Within r2SCAN, hexagonal F6 La1 Y1 in P-6, hexagonal is found to have a net magnetic moment μ of 0.0 μ_B/atom.
TlGaSe2 in I-4m2 was studied in HSE06+D3, where its ΔH_f equals -0.6 eV per atom.
monoclinic Bi5 Cu4 S10 in C2/m, monoclinic was studied in r2SCAN, where its mass per unit volume equals 6.42 g cm⁻³, its energy relative to competing phases equals 7 meV atom⁻¹, its atomization energy per atom equals 3.34 eV per atom and its DOS(E_F) equals 0.38 per eV per atom. When it is measured, the density is 6.39 g/cm³ (single crystal, X-ray density, X-ray diffraction).
a (110)-oriented cubic Cu3 Ta1 Te4 surface in P-43m, cubic was studied in r²SCAN+rVV10, where its depth of the valence band maximum below the vacuum level in semilocal DFT equals 4.55 eV and its semilocal EA equals 3.35 eV.
Within HSE06, orthorhombic Be1 O2 Zn1 in Pna2₁, orthorhombic is found to have a calculated band gap of 4.8 eV.
Within r²SCAN+D4, moncheite (PtTe₂) is found to have an E_exfol of 23.1 meV Å⁻².
InP: InP with 1 Mg, 1 P and 1 Zn added, and 2 In removed, in charge state −1, structure b64e3e was studied in our DFT code (PBEsol), where its total energy change from the initial state equals -0.37 eV.
TlZnF3 in Pm-3m was studied in r2SCAN, where its net magnetic moment μ equals 0.0 μ_B/atom.
matlockite (PbClF) in P4/nmm, tetragonal was studied in r2SCAN, where its electronic part of the relative permittivity at the r²SCAN level equals 4.34.
Sb-doped Si(001) with +0.5% applied strain in In ambient (Δμ_In = −0.28 eV) was studied in VASP (PBE), where its surface energy per unit area equals 1.12 J/m2, its chemical potential Δμ at clearing equals -0.531 eV, its distance to the nearest phase transition equals 0.25 eV and its E_seg equals -1.66 eV.
Within r²SCAN+D4, triclinic Cd2 Cl6 Hg1 in P-1, triclinic is found to have a ΔH_f of -1.2 eV per atom.
Within PBEsol, orthorhombic H2 K1 O4 V1 in Fdd2, orthorhombic (compare: mixture) is found to have a volume calculated with the PBEsol functional of 13.28 Å3/atom and a PBEsol formation enthalpy ΔH_f at 0 K of -1.895 eV per atom.
tetragonal Ge1 Se1 Ti1 in P4/nmm, tetragonal was studied in r2SCAN, where its ΔH_f equals -0.9 eV per atom.
Within VASP (PBEsol with hybrid band edges), BP containing 10^19.3 Be atoms/cm³, grown at 1100 °C and anion richness 1 (0 = anion-poor, 1 = anion-rich) (remark: in holes, at the solubility limit) is found to have a log10 of the doping limit per cubic centimeter of 18.03.
orthorhombic Mg1 Nd1 Ni1 Sb2 in Pmm2, orthorhombic was studied in r2SCAN, where its ΔH_f equals -0.7 eV per atom.
Within r²SCAN+rVV10, cubic H1 Sc1 Y3 in Pm-3m, cubic is found to have a net magnetic moment μ of 0.0 μ_B/atom.
Within learned potential, on a structure that it relaxed and DFT didn't, a (110)-oriented cubic Ge1 Ru2 Si1 surface in Fm-3m, cubic is found to have a H adsorption energy from a machine-learned potential (structure relaxed with the same potential) of -0.21 eV, an E_ads(CH₃) from MLIP relaxation of 0.74 eV and a hydrogen adsorption energy minus CH₃ adsorption energy, relaxed and evaluated with a machine-learning interatomic potential of -0.95 eV.
LuSeI in Pmmn was studied in vdW-DF3-opt2, where its ΔH_f equals -1.6 eV per atom.
orthorhombic Ho1 Rh1 Zn1 in Pnma, orthorhombic was studied in r2SCAN, where its mass per unit volume equals 10.07 g cm⁻³, its energy relative to competing phases equals -19 meV atom⁻¹ and its DOS(E_F) equals 0.41 per eV per atom.
the Rh contact to GaP(110) via H-capped 2-atomic-layer AlP was studied in our DFT code (r²SCAN), where its electron barrier height equals 1.65 eV.
Within r2SCAN, trigonal C2 Cl1 Gd2 Zr1 in P-3m1, trigonal (remark: the magnetic order is undecided) is found to have a net magnetic moment μ of 2.4 μ_B/atom.
Within r²SCAN, against HSE06's band edges, H in an interstitial position in monoclinic O5 P1 Pa1 in C2/c, monoclinic is found to have a donor level of interstitial hydrogen below the conduction-band minimum of 1.34 eV, an E_A − E_V of 4.97 eV and an ionisation energy of the defect's deepest level with respect to the closer band edge of 1.34 eV.
hexagonal As1 Ga3 Te2 in P6₃/mcm, hexagonal was studied in r2SCAN, where its ΔH_f equals -0.3 eV per atom.
Within PBE, the (110) surface of NiZnSb in F-43m (no spin) is found to have a surface energy of 0.9 J/m2.